SevenNet-0 (machine-learned potential) gives Co5AlCu (space group I4mm, tetragonal) a lowest Γ-point phonon frequency excluding acoustic modes (imaginary reported as negative) of 73.00 1/cm.